DFT results

## ZrIr2Si (space group Cmcm), biaxial ε∥ = -0.75%, (010) plane
r2SCAN meta-GGA results
unit-cell edge length a: 3.699 Å
lattice parameter b: 9.722 Å
c lattice constant: 6.862 Å
density ρ: 13.56 g/cm³
mean nearest-neighbour distance: 2.508 Å
d_min(Zr–first shell): 2.745 Å

## Mg3Y3AgCuZn (space group P-6)
SCAN results
remark: doubtful: it includes the strain energy of another functional's geometry
ΔEf: -0.35 eV atom⁻¹

## SnS2, sheet, +1.2% biaxial strain in its plane
DFT (PBEsol) results
hole effective mass mh* harmonically averaged over directions: 0.466 m_e
strain energy Es: 2.945 meV per atom
average in-plane stress (tensile positive): 1.048 N/m

## In2AlP2As (space group P3m1), biaxial ε∥ = +1.6%, (0001) plane
GFN1-xTB (tight binding) results
mean atomic volume: 25.2 A^3/atom

## Ag7Cu (space group R-3m), biaxial ε∥ = -2%, (0001) plane
PET-OMat-S (machine-learned potential) results
strain energy Es: 6.798 meV per atom
half-trace of the in-plane stress tensor (compression negative): -3.409 GPa

## W2CrMo (space group P4/mmm)
rMS-RPBEl results
remark: doubtful: it includes the strain energy of another functional's geometry
ΔEf: 0.07 eV atom⁻¹

## Pt7Al (space group Fm-3m), uniaxial [111] strain of +2%
MACE-MPA-0 (machine-learned potential) results
mean atomic volume: 15.5 A^3/atom

## Hf2CoIn (space group P4/mmm), ferromagnetic (110) planes stacked antiferromagnetically
HISS results
magnetic moment per atom: 0.00 μB/atom